Relaxed structures from a DFT study of Re on Si's site at the 30° Shockley partial in Si (Fd-3m)

They can include metastable forms and reference structures, such as a clean host or a free molecule. Learned potentials proposed many of the starting structures, and made any amorphous part.

The defect in the perfect supercell (ReSi575, charge +1), relaxed in r2SCAN:
576
Lattice="20.0042 -18.8602 0 20.0042 18.8602 0 0 0 15.3993" pbc="T T T"
Si 20.007 -16.497 0.003
Si 22.23 -15.715 0.001
Si 15.56 -13.354 0.003
Si 22.229 -13.357 -0.001
Si 17.783 -12.569 0.001
Si 11.113 -10.214 0.003
Si 17.785 -10.212 0
Si 13.337 -9.428 0.002
Si 20.008 -9.427 -0.001
Si 13.337 -7.071 0.002
Si 8.886 -6.289 0.003
Si 15.563 -6.285 0
Si 8.889 -3.932 0.002
Si 35.576 -3.92 0.005
Si 4.445 -3.145 0.005
Si 11.114 -3.147 0
Si 4.445 -0.788 0.003
Si 37.792 -0.777 0.008
Si 0.005 0.006 0.006
Si 6.668 -0.003 0
Si 33.347 0.016 0.008
Si 6.669 2.354 -0.002
Si 20.003 2.363 0
Si 33.341 2.37 0.006
Si 22.226 3.146 0
Si 35.566 3.15 0.004
Si 22.223 5.504 0.004
Si 28.896 5.5 0.002
Si 17.772 6.299 0
Si 24.447 6.288 0.003
Si 31.118 6.289 0.003
Si 11.162 8.64 0.002
Si 24.444 8.646 0.006
Si 17.772 8.657 0.003
Si 19.997 9.435 0.008
Si 26.669 9.428 0.004
Si 19.995 11.792 0.017
Si 26.665 11.785 0.005
Si 15.587 12.579 0.045
Si 22.22 12.574 0.011
Si 22.226 14.932 0.009
Si 17.79 15.727 0.013
Si 32.279 -6.29 1.803
Si 18.896 -15.712 1.928
Si 18.895 -13.355 1.926
Si 25.564 -13.361 1.921
Si 14.449 -12.57 1.927
Si 21.119 -12.571 1.924
Si 14.45 -10.213 1.927
Si 21.125 -10.213 1.92
Si 27.8 -10.221 1.914
Si 9.999 -9.43 1.928
Si 16.674 -9.427 1.925
Si 23.352 -9.429 1.916
Si 9.996 -7.073 1.929
Si 16.677 -7.07 1.925
Si 23.367 -7.073 1.907
Si 30.062 -7.078 1.892
Si 12.222 -6.287 1.927
Si 18.903 -6.282 1.923
Si 25.6 -6.287 1.897
Si 5.554 -3.932 1.931
Si 12.226 -3.93 1.924
Si 18.899 -3.924 1.922
Si 25.587 -3.93 1.908
Si 32.253 -3.94 1.891
Si 7.778 -3.147 1.927
Si 14.449 -3.141 1.921
Si 21.123 -3.139 1.921
Si 27.81 -3.142 1.905
Si 34.468 -3.137 1.927
Si 1.114 -0.783 1.931
Si 7.779 -0.789 1.925
Si 14.448 -0.783 1.919
Si 21.119 -0.78 1.923
Si 27.801 -0.785 1.913
Si 34.46 -0.78 1.929
Si 3.336 0 1.928
Si 10.002 -0.004 1.922
Si 16.669 0.009 1.919
Si 23.343 0.002 1.922
Si 30.033 -0.031 1.894
Si 36.681 0.007 1.931
Si 30.019 2.337 1.911
Si 3.336 2.358 1.925
Si 10.003 2.354 1.921
Si 16.666 2.369 1.917
Si 23.339 2.361 1.926
Si 36.678 2.364 1.929
Si 5.558 3.141 1.923
Si 12.225 3.141 1.919
Si 25.562 3.144 1.923
Si 32.231 3.15 1.929
Si 18.89 3.151 1.924
Si 12.23 5.498 1.917
Si 18.884 5.509 1.927
Si 25.558 5.502 1.928
Si 32.229 5.506 1.928
Si 7.783 6.282 1.918
Si 14.448 6.295 1.916
Si 21.109 6.291 1.928
Si 27.783 6.284 1.928
Si 21.108 8.649 1.934
Si 27.78 8.643 1.93
Si 14.456 8.653 1.919
Si 10.017 9.427 1.906
Si 16.676 9.437 1.939
Si 23.332 9.431 1.932
Si 23.328 11.788 1.939
Si 18.897 12.58 1.948
Si 25.553 12.571 1.933
Si 18.897 14.936 1.938
Si 21.119 15.72 1.935
Si 16.68 11.792 1.97
Si 22.228 -15.717 3.85
Si 22.229 -13.359 3.848
Si 17.784 -12.57 3.85
Si 24.452 -12.576 3.845
Si 17.789 -10.213 3.849
Si 24.459 -10.218 3.843
Si 20.016 -9.427 3.846
Si 26.684 -9.435 3.837
Si 13.338 -7.072 3.85
Si 20.024 -7.07 3.844
Si 26.698 -7.078 3.83
Si 15.563 -6.284 3.848
Si 22.255 -6.284 3.838
Si 28.918 -6.283 3.807
Si 15.563 -3.926 3.846
Si 22.242 -3.927 3.843
Si 28.918 -3.928 3.833
Si 31.14 -3.151 3.821
Si 11.113 -3.146 3.849
Si 17.785 -3.136 3.846
Si 24.468 -3.146 3.837
Si 11.114 -0.789 3.847
Si 17.782 -0.777 3.846
Si 24.462 -0.787 3.843
Si 31.132 -0.793 3.837
Si 6.667 -0.004 3.85
Si 13.336 -0.002 3.845
Si 20.005 0.008 3.848
Si 26.684 0.001 3.838
Si 6.668 2.354 3.848
Si 13.337 2.355 3.844
Si 26.678 2.358 3.846
Si 8.891 3.138 3.845
Si 15.557 3.15 3.846
Si 28.906 3.126 3.841
Si 8.893 5.496 3.842
Si 15.556 5.507 3.846
Si 28.899 5.49 3.848
Si 11.114 6.284 3.838
Si 11.125 8.642 3.839
Si 13.344 9.434 3.84
Si 13.345 11.788 3.798
Si 20.005 -16.501 3.852
Si 15.561 -13.355 3.852
Si 11.112 -10.214 3.852
Si 13.337 -9.429 3.851
Si 8.881 -6.289 3.856
Si 8.889 -3.932 3.852
Si 35.567 -3.925 3.859
Si 4.443 -3.146 3.856
Si 4.444 -0.788 3.853
Si 37.788 -0.782 3.857
Si 0.002 0.002 3.855
Si 33.349 0.004 3.852
Si 20 2.367 3.852
Si 33.344 2.361 3.852
Si 22.224 3.149 3.851
Si 35.566 3.148 3.853
Si 22.218 5.507 3.856
Si 17.777 6.293 3.857
Si 24.444 6.288 3.854
Si 31.118 6.289 3.852
Si 17.778 8.649 3.866
Si 24.44 8.646 3.859
Si 19.999 9.434 3.863
Si 26.666 9.428 3.856
Si 19.991 11.791 3.88
Si 26.658 11.786 3.862
Si 15.56 12.579 3.884
Si 22.216 12.574 3.868
Si 22.223 14.931 3.861
Si 17.785 15.721 3.861
Si 30.036 -7.085 5.73
Si 18.894 -15.715 5.777
Si 18.893 -13.357 5.775
Si 25.559 -13.365 5.769
Si 14.449 -12.57 5.776
Si 21.117 -12.573 5.772
Si 14.45 -10.213 5.775
Si 21.124 -10.215 5.773
Si 27.791 -10.226 5.765
Si 10 -9.43 5.777
Si 16.675 -9.427 5.772
Si 23.352 -9.431 5.769
Si 10 -7.073 5.777
Si 16.679 -7.07 5.771
Si 23.359 -7.075 5.772
Si 12.225 -6.288 5.774
Si 18.905 -6.282 5.767
Si 25.588 -6.284 5.757
Si 32.245 -6.285 5.757
Si 5.552 -3.933 5.781
Si 12.227 -3.931 5.773
Si 18.901 -3.925 5.769
Si 25.577 -3.928 5.77
Si 32.241 -3.933 5.757
Si 7.776 -3.149 5.777
Si 14.45 -3.143 5.771
Si 21.126 -3.14 5.768
Si 27.796 -3.133 5.752
Si 34.46 -3.138 5.783
Si 1.107 -0.788 5.781
Si 7.777 -0.791 5.775
Si 14.45 -0.786 5.77
Si 21.121 -0.782 5.77
Si 27.795 -0.778 5.767
Si 34.455 -0.781 5.78
Si 3.331 -0.004 5.778
Si 10.001 -0.006 5.772
Si 16.67 0.008 5.773
Si 23.345 0.001 5.768
Si 30.023 -0.013 5.769
Si 36.677 0.004 5.781
Si 30.015 2.349 5.774
Si 3.332 2.354 5.775
Si 10.001 2.351 5.769
Si 16.666 2.368 5.776
Si 23.34 2.359 5.773
Si 36.675 2.361 5.778
Si 5.555 3.137 5.772
Si 12.223 3.139 5.768
Si 25.564 3.142 5.773
Si 32.234 3.146 5.777
Si 18.888 3.155 5.78
Si 12.225 5.497 5.762
Si 18.88 5.515 5.79
Si 25.559 5.5 5.777
Si 32.23 5.503 5.776
Si 7.778 6.277 5.766
Si 14.443 6.292 5.772
Si 21.106 6.294 5.785
Si 27.785 6.28 5.772
Si 14.446 8.649 5.771
Si 27.782 8.64 5.777
Si 21.1 8.653 5.794
Si 10.007 9.42 5.765
Si 16.664 9.437 5.792
Si 23.326 9.432 5.787
Si 16.638 11.792 5.831
Si 23.308 11.788 5.803
Si 18.866 12.575 5.807
Si 25.54 12.57 5.79
Si 18.883 14.931 5.791
Si 21.109 15.715 5.786
Si 28.898 -6.232 7.602
Si 20.001 -16.504 7.702
Si 22.224 -15.72 7.7
Si 15.56 -13.356 7.701
Si 22.223 -13.361 7.697
Si 17.784 -12.571 7.7
Si 24.446 -12.579 7.693
Si 11.114 -10.214 7.701
Si 17.785 -10.213 7.698
Si 24.457 -10.221 7.699
Si 13.338 -9.428 7.7
Si 20.009 -9.427 7.695
Si 26.69 -9.441 7.695
Si 13.339 -7.071 7.698
Si 20.013 -7.07 7.694
Si 26.686 -7.085 7.703
Si 8.887 -6.29 7.702
Si 15.565 -6.285 7.696
Si 22.239 -6.283 7.692
Si 8.89 -3.933 7.701
Si 15.564 -3.928 7.696
Si 22.236 -3.926 7.694
Si 28.913 -3.89 7.692
Si 35.548 -3.93 7.72
Si 4.438 -3.15 7.705
Si 31.151 -3.162 7.695
Si 11.114 -3.148 7.698
Si 17.787 -3.14 7.694
Si 24.46 -3.141 7.693
Si 4.439 -0.793 7.703
Si 11.114 -0.792 7.696
Si 17.784 -0.782 7.695
Si 24.457 -0.783 7.695
Si 31.135 -0.797 7.703
Si 37.78 -0.787 7.708
Si 6.664 -0.009 7.699
Si 13.337 -0.003 7.695
Si 20.007 0.004 7.696
Si 26.68 -0.002 7.695
Si 33.349 0.005 7.706
Si 6.663 2.349 7.696
Si 13.336 2.354 7.692
Si 20.003 2.362 7.7
Si 26.677 2.357 7.698
Si 33.343 2.362 7.703
Si 8.887 3.132 7.694
Si 22.227 3.146 7.699
Si 28.9 3.14 7.696
Si 35.566 3.147 7.703
Si 15.552 3.158 7.702
Si 8.886 5.489 7.69
Si 15.541 5.521 7.711
Si 22.223 5.504 7.704
Si 28.896 5.499 7.699
Si 11.107 6.271 7.687
Si 17.763 6.309 7.718
Si 24.447 6.287 7.702
Si 31.118 6.289 7.7
Si 11.135 8.628 7.685
Si 24.443 8.644 7.707
Si 17.751 8.672 7.737
Si 13.343 9.43 7.7
Si 19.979 9.439 7.721
Si 26.669 9.426 7.703
Si 26.667 11.784 7.705
Si 22.175 12.571 7.732
Si 22.216 14.927 7.712
Si 17.772 15.715 7.715
Si 20 18.858 7.705
Si 13.281 11.78 7.757
Si 19.927 11.795 7.761
Si 15.512 12.575 7.768
Si 29.897 -7.124 9.544
Si 18.892 -15.717 9.627
Si 18.891 -13.359 9.625
Si 25.545 -13.373 9.618
Si 14.449 -12.569 9.626
Si 21.115 -12.574 9.623
Si 14.45 -10.213 9.625
Si 21.116 -10.216 9.621
Si 27.768 -10.248 9.639
Si 10.002 -9.43 9.626
Si 16.674 -9.427 9.623
Si 23.34 -9.432 9.618
Si 10.001 -7.073 9.626
Si 16.676 -7.07 9.622
Si 23.345 -7.075 9.618
Si 12.226 -6.288 9.624
Si 18.9 -6.283 9.62
Si 25.57 -6.283 9.616
Si 32.233 -3.976 9.648
Si 5.553 -3.935 9.628
Si 12.227 -3.931 9.623
Si 18.898 -3.925 9.62
Si 25.572 -3.926 9.62
Si 7.777 -3.15 9.625
Si 14.45 -3.144 9.621
Si 21.121 -3.14 9.619
Si 27.795 -3.143 9.626
Si 1.102 -0.793 9.631
Si 7.776 -0.793 9.623
Si 14.45 -0.786 9.62
Si 21.119 -0.782 9.621
Si 27.794 -0.784 9.623
Si 34.448 -0.788 9.634
Si 3.326 -0.009 9.627
Si 10.001 -0.011 9.62
Si 16.671 0.004 9.62
Si 23.342 0.002 9.62
Si 30.018 -0.002 9.62
Si 36.673 -0.001 9.633
Si 3.326 2.349 9.624
Si 9.998 2.345 9.618
Si 16.668 2.363 9.621
Si 23.34 2.36 9.623
Si 30.012 2.357 9.621
Si 36.672 2.358 9.629
Si 5.55 3.129 9.621
Si 12.222 3.13 9.618
Si 25.563 3.144 9.623
Si 32.232 3.15 9.626
Si 18.89 3.15 9.625
Si 12.223 5.487 9.607
Si 18.885 5.509 9.631
Si 25.56 5.502 9.626
Si 32.23 5.506 9.626
Si 7.765 6.257 9.616
Si 14.426 6.319 9.638
Si 21.109 6.291 9.629
Si 27.784 6.284 9.625
Si 21.104 8.649 9.636
Si 27.783 8.642 9.627
Si 9.985 9.4 9.587
Si 23.329 9.43 9.632
Si 23.325 11.787 9.635
Si 25.552 12.569 9.629
Si 18.875 14.926 9.643
Si 21.103 15.708 9.634
Si 34.456 -3.148 9.651
Si 14.397 8.688 9.665
Si 16.618 9.464 9.665
Si 18.764 12.572 9.699
Si 32.235 -6.341 9.772
Si 16.47 11.818 9.791
Si 22.226 -15.719 11.55
Si 22.222 -13.362 11.549
Si 24.445 -12.582 11.546
Si 17.785 -10.213 11.549
Si 24.437 -10.226 11.546
Si 20.008 -9.427 11.547
Si 26.657 -9.444 11.545
Re 31.248 -7.729 11.532
Si 13.338 -7.071 11.549
Si 20.011 -7.07 11.546
Si 26.666 -7.094 11.542
Si 15.563 -6.285 11.547
Si 22.236 -6.283 11.544
Si 28.887 -6.295 11.507
Si 15.563 -3.928 11.547
Si 22.233 -3.926 11.545
Si 28.934 -3.935 11.541
Si 11.114 -3.147 11.548
Si 17.785 -3.14 11.546
Si 24.456 -3.14 11.543
Si 11.114 -0.79 11.547
Si 17.783 -0.782 11.546
Si 24.456 -0.782 11.545
Si 31.128 -0.783 11.545
Si 6.659 -0.018 11.549
Si 13.337 -0.003 11.545
Si 20.006 0.005 11.546
Si 26.678 0.003 11.544
Si 6.653 2.335 11.547
Si 13.337 2.355 11.543
Si 20.003 2.363 11.549
Si 26.676 2.361 11.548
Si 8.875 3.102 11.545
Si 22.227 3.146 11.549
Si 28.9 3.141 11.548
Si 15.555 3.151 11.545
Si 8.848 5.449 11.542
Si 15.551 5.511 11.544
Si 11.058 6.213 11.519
Si 20.003 -16.501 11.552
Si 15.56 -13.354 11.551
Si 17.784 -12.57 11.55
Si 11.114 -10.214 11.551
Si 13.338 -9.428 11.55
Si 8.887 -6.289 11.551
Si 8.89 -3.932 11.55
Si 35.568 -3.905 11.592
Si 4.439 -3.152 11.553
Si 31.152 -3.138 11.551
Si 4.437 -0.797 11.551
Si 37.785 -0.779 11.559
Si 0 0.002 11.555
Si 33.346 0.012 11.556
Si 33.342 2.367 11.551
Si 35.566 3.15 11.553
Si 22.223 5.504 11.553
Si 28.897 5.5 11.55
Si 17.772 6.299 11.554
Si 24.447 6.287 11.552
Si 31.118 6.29 11.551
Si 11.154 8.552 11.551
Si 24.445 8.645 11.555
Si 17.761 8.658 11.565
Si 19.988 9.434 11.56
Si 26.669 9.428 11.552
Si 13.246 9.528 11.551
Si 19.98 11.791 11.564
Si 26.666 11.785 11.554
Si 22.208 12.572 11.556
Si 22.22 14.927 11.557
Si 17.787 15.725 11.565
Si 15.265 12.627 11.786
Si 32.869 -6.384 12.874
Si 27.786 -10.236 13.449
Si 32.339 -4.05 13.368
Si 14.435 6.33 13.446
Si 14.42 8.701 13.434
Si 18.899 -15.708 13.478
Si 18.895 -13.353 13.476
Si 25.555 -13.366 13.472
Si 14.449 -12.57 13.476
Si 21.118 -12.57 13.474
Si 14.449 -10.213 13.475
Si 21.117 -10.214 13.473
Si 10.001 -9.43 13.477
Si 16.673 -9.427 13.474
Si 23.34 -9.429 13.472
Si 10 -7.073 13.477
Si 16.675 -7.07 13.473
Si 23.346 -7.073 13.469
Si 30.012 -7.123 13.456
Si 12.225 -6.287 13.475
Si 18.899 -6.283 13.471
Si 25.57 -6.284 13.462
Si 5.554 -3.933 13.478
Si 12.226 -3.93 13.474
Si 18.898 -3.925 13.471
Si 25.573 -3.927 13.465
Si 7.778 -3.148 13.476
Si 14.45 -3.143 13.472
Si 21.121 -3.139 13.47
Si 27.796 -3.145 13.453
Si 34.476 -3.082 13.49
Si 1.111 -0.783 13.48
Si 7.778 -0.791 13.474
Si 14.449 -0.786 13.47
Si 21.119 -0.781 13.472
Si 27.795 -0.786 13.464
Si 34.464 -0.743 13.488
Si 3.334 -0.002 13.477
Si 10.003 -0.007 13.473
Si 16.671 0.005 13.47
Si 23.342 0.003 13.471
Si 30.018 -0.003 13.468
Si 36.687 0.019 13.483
Si 3.332 2.356 13.475
Si 10.002 2.35 13.472
Si 16.668 2.364 13.469
Si 23.339 2.361 13.474
Si 30.012 2.356 13.474
Si 36.681 2.372 13.479
Si 5.555 3.136 13.473
Si 12.222 3.147 13.462
Si 25.563 3.144 13.473
Si 32.232 3.149 13.477
Si 18.891 3.15 13.474
Si 12.223 5.51 13.458
Si 18.886 5.508 13.477
Si 25.56 5.502 13.477
Si 32.23 5.506 13.476
Si 7.776 6.266 13.469
Si 21.11 6.29 13.478
Si 27.784 6.285 13.476
Si 21.107 8.648 13.481
Si 27.782 8.643 13.478
Si 10.022 9.383 13.483
Si 23.331 9.43 13.48
Si 16.654 9.459 13.485
Si 16.665 11.817 13.51
Si 23.325 11.787 13.481
Si 18.89 12.585 13.489
Si 25.552 12.57 13.479
Si 18.897 14.94 13.488
Si 21.118 15.72 13.483
Si 13.378 11.803 15.199
Si 31.195 -3.218 15.314
Si 24.452 -12.574 15.397
Si 24.464 -10.216 15.389
Si 26.696 -9.437 15.384
Si 20.012 -7.07 15.397
Si 26.718 -7.082 15.358
Si 22.236 -6.283 15.393
Si 28.952 -6.249 15.382
Si 15.562 -3.928 15.397
Si 22.236 -3.926 15.395
Si 28.94 -3.901 15.368
Si 17.785 -3.139 15.396
Si 24.46 -3.141 15.391
Si 11.114 -0.789 15.398
Si 17.783 -0.781 15.396
Si 24.457 -0.783 15.395
Si 31.151 -0.836 15.36
Si 13.335 0.003 15.393
Si 20.006 0.005 15.397
Si 26.681 -0.002 15.391
Si 13.335 2.363 15.39
Si 26.677 2.357 15.397
Si 8.892 3.139 15.395
Si 28.9 3.141 15.397
Si 15.553 3.16 15.388
Si 8.896 5.498 15.395
Si 15.545 5.523 15.379
Si 11.119 6.283 15.39
Si 13.37 9.455 15.386
